an O vacancy with added 2 H near the interface of amorphous SiO2 on amorphous InGaZnO4, 3.1 Å into the amorphous InGaZnO4 from interface 2 | DFT-r2SCAN (remark: one site in one model; the glass itself may hold the carrier; the passivant doesn't stay bonded at the defect; an unsure charge correction; the same calculation in HSE06 missed its lab check) | (+4/+2) charge transition level above the a-InGaZnO4 VBM: 1.40 eV